First-principles data

Q: What does DFT-PBEsol give for FeCoPtNi (space group Pmm2)?
A: The longest distance from Fe to its first shell of neighbours is 2.611 Å.

Task: estimate the DFT-PBE result for Fe3NiB4 (space group Pm) (+1.6% biaxial strain in the (010) plane).
Answer: longest distance from Fe to its first shell of neighbours 2.209 Å and strain normal to the (010) plane -1.433 %

Task: estimate the DFT-PBEsol result for FeNiB (space group Ima2) (-2.4% uniaxial strain along [010]).
Answer: longest distance from Fe to its first shell of neighbours 2.696 Å and mean transverse strain 0.751 %

Task: estimate the DFT-PBEsol result for RuFeS4 (space group P2/m) (biaxially strained by +0.5% in the (010) plane).
Answer: longest distance from Fe to its first shell of neighbours 2.247 Å and strain normal to the (010) plane -0.318 %

Task: estimate the DFT-PBE result for HFeSe2 (space group Pnnm) (biaxially strained by -2% in the (001) plane).
Answer: longest distance from Fe to its first shell of neighbours 2.398 Å and strain normal to the (001) plane 1.252 %

Q: What does DFT-PBEsol give for MnFe2Co (space group Cmmm)?
A: The longest distance from Fe to its first shell of neighbours is 2.418 Å.

Task: estimate the DFT-PBE result for beta-iron monoboride (space group Pnma) (biaxially strained by -1.5% in the (001) plane).
Answer: longest distance from Fe to its first shell of neighbours 2.178 Å and strain normal to the (001) plane 1.252 %